DFT results

Calculations on the (100) surface of Ag5 Pt7 (space group P2/m) (5.9 Å film) with BLYP yield a work function of 4.88 eV.

With HSE06 hybrid DFT, we obtain for B1 C1 Co1 La1 (space group Cc) (remark: doubtful: the average over energy may be far from the value at the Fermi level itself, and can even change the other way) an electronic density of states near the Fermi level (within about 0.4 eV) of 0.357 states/eV per atom.

With DFT (PBEsol), we obtain for the (11-20) surface of Al1 Cu2 Ni1 (space group R3m) (5.2 Å film) an electronic density of states near the Fermi level (within about 0.2 eV) of 0.577 states/eV per atom.

Calculations on the (11-20) surface of Cd3 Mg1 Se1 Te3 (space group P3m1) (9.0 Å film) with HSE06 hybrid DFT yield a calculated band gap Eg of 2.50 eV.

Calculations on a neutral Al antisite on the Ga site (Al_{Ga}) (site 1 of 3) in Al3 Ga3 N5 P1 (space group Cm) (36-atom cell) with HSE06 hybrid DFT yield a calculated width of the largest electronic gap close to EF of 0.915 eV and a calculated electronic gap between occupied and empty levels of 0.915 eV.

Calculations on a neutral vacancy on the Ti sublattice (V_{Ti}) (site 2 of 3) in Se3 Ti2 (space group R-3) (30-atom cell, Ti-rich) with DFT (PBEsol) yield an E_f of 2.84 eV.

With rVV10, we obtain for substitutional vanadium on the S site in O3 S1 (space group P2_1/c) (1 in 8) a net spin magnetic moment per cell of 1 μ_B and a max. atomic spin moment ms of 0.367 μ_B.

Calculations on PtSbSe (space group Pmn21) with HSE06 hybrid DFT (remark: doubtful: it includes the strain energy of another functional's geometry) yield a heat of formation of -0.49 eV per atom.